Within SevenNet-0 (machine-learned potential), Hf3Ti3TeS5Se6 [P31m, trigonal] (middle pair) (remark: doubtful: it includes the strain energy of another functional's geometry) is found to have a pair interaction energy E_int (negative values indicate attraction) of -0.633 eV.